Computed values

HSE06 gives the TmWO4Cl(110) surface in P-1, No. 2 (terminated by O over Cl and W, from the bulk band edges) (remark: 4f levels left out) an ionization energy of 9.17 eV.
HSE06 predicts that the SrBi2O6(10-11) surface in P-31m, No. 162 (terminated by O over O and Bi, from the bulk band edges) has an ionization energy of 8.47 eV.
r²SCAN predicts that the defect chalcopyrite mercury thiogallate(100) surface (terminated by a half layer of S over a half layer of S and HgGa2, from the bulk band edges) has an ionization energy of 7.14 eV.
r²SCAN predicts that the CuMnCrO4(110) surface in Imma, No. 74 (terminated by Cu over 2 O, from the bulk band edges) has an ionization energy of 4.44 eV.
HSE06 predicts that the cobalt antimonate(001) surface in P42/mnm, No. 136 (terminated by SbO2 over SbO2, from the bulk band edges) has an ionization energy of 6.30 eV.
r²SCAN gives the LaGaTeO6(10-12) surface in P-31c, No. 163 (terminated by 2 O over 2 O and GaTe, from the bulk band edges) an ionization energy of 7.63 eV.
HSE06 predicts that the AgAlTeS(11-1) surface in Cc, No. 9 (terminated by Ag over S, from the bulk band edges) has an ionization energy of 5.80 eV.
HSE06 predicts that the (101) surface of BeGeP2 in I-42d (ending in half a plane of P over Be, from the bulk band edges) has an ionization energy of 5.28 eV.
r²SCAN gives the Sc2WO6(110) surface in P42/mnm, No. 136 (terminated by O over 2 O, from the bulk band edges) an ionization energy of 7.51 eV.
r²SCAN predicts that the PZT 75/25(010) surface in Pm, No. 6 (terminated by a half layer of O over PbTiO, from the bulk band edges) has an ionization energy of 6.47 eV.
r2SCAN+rVV10 predicts that the BaSr3Bi2O(107) surface in I4mm, No. 107 (terminated by Bi over Ba, Sr, O (out of SrO) and Sr, from the bulk band edges) has an ionization energy of 3.30 eV.
r2SCAN+rVV10 predicts that the CCPS(001) surface in P21/c, No. 14 (terminated by 6 S over Cu, from the bulk band edges) has an ionization energy of 6.22 eV.
HSE06 gives the Ag2Al2SeS3(001) surface in C2, No. 5 (terminated by Ag over Se, from the bulk band edges) an ionization energy of 6.43 eV.
r²SCAN gives the (101) surface of Ag2Cu2O3 in I41/amd (ending in 2 O over AgCu3, from the bulk band edges) an ionization energy of 5.58 eV.
HSE06 gives the Ba2V3O9(10-1) surface in P21, No. 4 (terminated by O (out of BaO) over Ba (out of BaO) and O, from the bulk band edges) an ionization energy of 6.29 eV.
HSE06 predicts that the Cs2Al2As2O7(010) surface in Imm2, No. 44 (terminated by AlO over As, from the bulk band edges) has an ionization energy of 6.87 eV.
HSE06 predicts that the cadmium sulfate(112) surface in Cmcm, No. 63 (terminated by O over O and O, from the bulk band edges) has an ionization energy of 9.02 eV.
HSE06 gives the (10-11) surface of CeSc3(BO3)4 in R32 (ending in 2 O over Sc, from the bulk band edges) an ionization energy of 6.46 eV.
r2SCAN+rVV10 gives the Rb2C6O4Br2·2H2O(11-1) surface in P21/c, No. 14 (terminated by Br (out of BrH) over a half layer of Rb2O2, H (out of BrH) and OH, from the bulk band edges) an ionization energy of 4.89 eV.
r²SCAN predicts that the (100) surface plane of titanite (calcium titanium silicate) in C2/c, No. 15 (terminated by O over O and CaTiSiO, from the bulk band edges) has an ionization energy of 7.38 eV.
HSE06 gives the (001) surface of Rb2Se5 in P212121 (ending in Se over RbSe, from the bulk band edges) an ionization energy of 5.03 eV.
r²SCAN predicts that the ordered Sc0.125Ga0.875N(001) surface in Cm, No. 8 (terminated by ScGaN2 over Ga2N2, from the bulk band edges) has an ionization energy of 4.41 eV.
r²SCAN predicts that the Si2BAs(101) surface in I-42d, No. 122 (terminated by Si over As, from the bulk band edges) has an ionization energy of 4.76 eV.
r²SCAN predicts that the (101) surface of VO(AsO4) in Pnma (ending in O over V, from the bulk band edges) has an ionization energy of 8.57 eV.